| compound | symmetry | method | remark | result |
|---|---|---|---|---|
| ordered Sn₀.₅Si₀.₅Se₂ | P4̄2c | HSE06 with spin–orbit coupling | - | undoped carriers of each sign (900 K) 5.2e+16 per cm³ |
| 2H-GaSb | - | r2SCAN with spin–orbit coupling | The undoped crystal's own electrons and holes change the coefficient by 10 μV/K or more up to 10¹⁹ per cm³ at 600 K and up to 10¹⁹ at 900 K, and the second set's often at heavier doping and lower temperature too. Those values, of which some even have their sign reversed, hang on the gap, and on giving electrons and holes the same relaxation time. r2SCAN usually makes a gap too narrow. HSE06 gives these bands a gap of 0.50 eV | undoped carriers of each sign (300 K) 3.3e+16 per cm³; undoped carriers of each sign (600 K) 9.9e+17 per cm³; undoped carriers of each sign (900 K) 4.9e+18 per cm³ |
| PrAuGe | P63mc | r2SCAN with spin–orbit coupling | The undoped crystal's own electrons and holes change the coefficient by 10 μV/K or more up to 10²¹ per cm³ at 300 K, up to 10²¹ at 600 K and up to 10²¹ at 900 K, and the second set's often at heavier doping and lower temperature too. Those values, of which some even have their sign reversed, hang on the overlap, and on giving electrons and holes the same relaxation time. r2SCAN can close a real gap. In the DFT code and without spin-orbit coupling, HSE06 gives these bands no gap | undoped carriers of each sign (300 K) 8.3e+20 per cm³; undoped carriers of each sign (600 K) 8.9e+20 per cm³; undoped carriers of each sign (900 K) 9.8e+20 per cm³ |
| HgCd₂SeS₂ | Cmc2₁ | r2SCAN with spin–orbit coupling | The undoped crystal's own electrons and holes change the coefficient by 10 μV/K or more up to 10¹⁸ per cm³ at 900 K, and the second set's often at heavier doping and lower temperature too. Those values hang on the gap, and on giving electrons and holes the same relaxation time. r2SCAN usually makes a gap too narrow. HSE06 gives these bands a gap of 1.34 eV | undoped carriers of each sign (600 K) 5.7e+15 per cm³; undoped carriers of each sign (900 K) 1.7e+17 per cm³ |
| CuPtPS₂ | Cmc2₁ | r2SCAN with spin–orbit coupling | The undoped crystal's own electrons and holes change the coefficient by 10 μV/K or more up to 10¹⁹ per cm³ at 300 K, up to 10¹⁹ at 600 K and up to 10²⁰ at 900 K, and the second set's often at heavier doping and lower temperature too. Those values, of which some even have their sign reversed, hang on the gap, and on giving electrons and holes the same relaxation time. r2SCAN usually makes a gap too narrow. HSE06 gives these bands a gap of 0.71 eV | undoped carriers of each sign (300 K) 1.2e+18 per cm³; undoped carriers of each sign (600 K) 1.5e+19 per cm³; undoped carriers of each sign (900 K) 5.5e+19 per cm³ |
| wurtzite GeSi | P63mc | HSE06 with spin–orbit coupling | - | undoped carriers of each sign (600 K) 8.1e+15 per cm³; undoped carriers of each sign (900 K) 3.3e+17 per cm³ |
| MgHg2CdTe4 | I-42m | r2SCAN with spin–orbit coupling | The undoped crystal's own electrons and holes change the coefficient by 10 μV/K or more up to 10¹⁸ per cm³ at 600 K and up to 10¹⁹ at 900 K, and the second set's often at heavier doping and lower temperature too. Those values, of which some even have their sign reversed, hang on the gap, and on giving electrons and holes the same relaxation time. r2SCAN usually makes a gap too narrow. HSE06 gives these bands a gap of 0.85 eV | undoped carriers of each sign (300 K) 1.3e+14 per cm³; undoped carriers of each sign (600 K) 6.2e+16 per cm³; undoped carriers of each sign (900 K) 6.6e+17 per cm³ |
| ZnGa₂Se₄ | P4̄2m | r2SCAN with spin–orbit coupling | - | undoped carriers of each sign (900 K) 2.3e+15 per cm³ |